Calculated properties

compound  symmetry  system  method  remark  result
monoclinic HfO2  P21/c  N on O's site next to N on O's site, on the O site with 3 Hf neighbours at a mean 2.08 Å and the O site with 3 Hf neighbours at a mean 2.08 Å, net spin 1 μB at charge +1 and 0 μB at charge 0  HISS  it has rearranged away from the named sites; one charge is never the lowest (negative U); such values missed their lab check  E_rel (q = +1, from the q = 0 geometry) 1.65 eV; S_HR in charge state +1, from the geometry of charge state 0 64; effective phonon energy ħΩ in charge state +1, along the +1/0 configuration coordinate 23 meV; E_rel (q = 0, from the q = +1 geometry) 1.24 eV; S_HR in charge state 0, from the geometry of charge state +1 44; effective phonon energy ħΩ in charge state 0, along the +1/0 configuration coordinate 24 meV
Si  -  Ge_{Si}-S_{Si} pair, M_tot = 0 μ_B at q = +2, M_tot = 1 μ_B at q = +1  DFT (r2SCAN)  such values missed their lab check  E_rel (q = +2, from the q = +1 geometry) 0.10 eV; S_HR in charge state +2, from the geometry of charge state +1 5.3; effective phonon energy ħΩ in charge state +2, along the +2/+1 configuration coordinate 19 meV; E_rel (q = +1, from the q = +2 geometry) 0.04 eV; S_HR in charge state +1, from the geometry of charge state +2 3.2; effective phonon energy ħΩ in charge state +1, along the +2/+1 configuration coordinate 14 meV
hexagonal GeO2  -  H_{i}, M_tot = 0 μ_B at q = +1, M_tot = 1 μ_B at q = 0  DFT (r2SCAN)  one charge is never the lowest (negative U); such values missed their lab check  E_rel (q = +1, from the q = 0 geometry) 2.19 eV; S_HR in charge state +1, from the geometry of charge state 0 86; effective phonon energy ħΩ in charge state +1, along the +1/0 configuration coordinate 23 meV; effective phonon energy ħΩ in charge state 0, along the +1/0 configuration coordinate 20 meV; full width at half maximum of the emission band at 0 K for hole capture at charge 0 0.57 eV
Ge  -  Va_{Ge}-O_{i} pair, M_tot = 1 μ_B at q = -1, M_tot = 0 μ_B at q = -2  HISS  such values missed their lab check  E_rel (q = -1, from the q = -2 geometry) 0.15 eV; S_HR in charge state -1, from the geometry of charge state -2 11; effective phonon energy ħΩ in charge state -1, along the -1/-2 configuration coordinate 14 meV; E_rel (q = -2, from the q = -1 geometry) 0.14 eV; S_HR in charge state -2, from the geometry of charge state -1 11; effective phonon energy ħΩ in charge state -2, along the -1/-2 configuration coordinate 13 meV